Computed values

| Compound | Symmetry | Case | Functional | Remark | Result |
|---|---|---|---|---|---|
| InAl2BN4 | P-42m | (001) plane strained biaxially by +2% | MS2 | - | cell volume per atom 10.4 Å³/atom |
| Ag2GaAlS4 | I-4 | - | PBEsol | without LO-TO splitting | ω_max(Γ) 426 cm-1 |
| Be2Hg4Se5Te | P3m1 | - | PBEsol | - | calculated band-gap energy 0.00 eV |
| HgSnZn2Te4 | C2/m | - | HSE06 | - | Debye temperature derived from elastic moduli 196.0 K |